{"compound": "MoTe₂", "system": "sheet, two layers, parallel, Te over Te", "method": "rev-vdW-DF2", "conduction band minimum below the vacuum level [eV]": 4.0}
{"compound": "InTe", "system": "sheet, two layers, turned 180°, Te over In", "method": "PBE+D3", "conduction band minimum below the vacuum level [eV]": 4.1}
{"compound": "WS₂", "system": "sheet, two layers, turned 180°, S over a hollow", "method": "PBE+D3(BJ)", "conduction band minimum below the vacuum level [eV]": 3.8}